DFT results

Calculations on the (101) facet of Ti3FeIr2 (P4/mmm) (8.4 Å film) with DFT (PBEsol) (remark: doubtful) yield a density of states within about 0.2 eV of the Fermi energy of 0.739 states/eV per atom.
Calculations on a film with its surfaces parallel to the (100) planes of Ta5Ga3 (about 10 Å thick, with Ge for the outermost Ga) with r2SCAN meta-GGA yield a density of states within about 0.2 eV of the Fermi energy of 0.647 states/eV per atom.
With DFT-LDA, we obtain for the (10-11) facet of Ni2AuIn4 (R-3m) (3.6 Å film) (remark: doubtful) a density of states within about 0.2 eV of the Fermi energy of 0.477 states/eV per atom.
With v2-sregTM, we obtain for the (001) facet of WSTe (F-43m) (10.2 Å film) a density of states within about 0.2 eV of the Fermi energy of 0.582 states/eV per atom.
With HISS, we obtain for the (111) facet of In3Sn (Pm-3m) (8.1 Å film) (remark: doubtful) a density of states within about 0.2 eV of the Fermi energy of 0.321 states/eV per atom.
With DFT (PBEsol), we obtain for the (10-10) facet of Sc2HfZn6 (P6/mmm) (19.3 Å film) a density of states within about 0.2 eV of the Fermi energy of 0.775 states/eV per atom.
With optB88-vdW, we obtain for the (110) surface of La5PtZn4 (P4/mmm) (10.5 Å film) a density of states within about 0.2 eV of the Fermi energy of 0.846 states/eV per atom.
With r2SCAN+rVV10, we obtain for the (110) facet of Y4RhNi (C2/c) (12.4 Å film) a density of states within about 0.2 eV of the Fermi energy of 0.994 states/eV per atom.